Calculated properties

1. orthorhombic TaNbReB in Amm2, wavelength: 633, thickness: 10: r²SCAN R(633 nm) 55 %, quasi-static Q<sub>LSPR</sub> (−ε<sub>1</sub>/ε<sub>2</sub>) at 633 nm 0.00, L* value 78, color coordinate a* 1, yellowness (b*) 1, chroma √(a*² + b*²) 2